aluminium nitride, Li–Zn defect pair (Li_Al–Zn_Al), charge -1, spin 1, about Cs symmetry, nucleus: Al with 4 N at 1.86 to 1.91 Å, 4.63 Å from the atom with the most spin, mean of 4 alike | HSE (remark: the isotropic part lacks core polarization) | isotropic ²⁷Al hyperfine coupling a: -14.0 MHz | axial ²⁷Al hyperfine coupling b (A∥ = a + 2b): 0.54 MHz